Crystal, Method, Remark, Result
monolayer ZrNCl on an Al(100) electrode, r2SCAN+rVV10, -, unrelaxed work of separation 0.248 J/m²; spacing 3.561 Å; work function of the contact 4.385 eV; change of vacuum level on adding the sheet 0.380 eV
tetragonal CuAlSe₂(110) on top of cubic Ge(110), DFT-HSE06, not checked against measurements, valence offset (film less substrate) -1.22 eV; conduction offset (film less substrate) 0.37 eV